crystal & symmetry & functional & result \\
\hline
Zr$_3$Au$_2$Al & Fd$\bar{3}$m & r2SCAN & electric field gradient (EFG) V$_{zz}$ at gold nuclei 13.3 ×10²¹ V/m²; Au-site field-gradient asymmetry parameter 0.00 \\
Nb$_7$Pt & R$\bar{3}$m & r2SCAN & electric field gradient (EFG) V$_{zz}$ at platinum nuclei 9.34 ×10²¹ V/m²; Pt-site field-gradient asymmetry parameter 0.00 \\
Nb$_5$Mo$_4$Pt & P4/mmm & r2SCAN & electric field gradient (EFG) V$_{zz}$ at platinum nuclei -17.5 ×10²¹ V/m²; Pt-site field-gradient asymmetry parameter 0.00 \\
VRhPt & Cmcm & r2SCAN & electric field gradient (EFG) V$_{zz}$ at platinum nuclei -6.61 ×10²¹ V/m²; Pt-site field-gradient asymmetry parameter 0.35 \\